DFT results

formula & space group & method & result \\
\hline
WOs$_8$Pd & Amm2 & r2SCAN & formation energy 0.03 eV per atom \\
CaVF6 & Fm-3m & r2SCAN+U & volume 17.1 Å³ per atom \\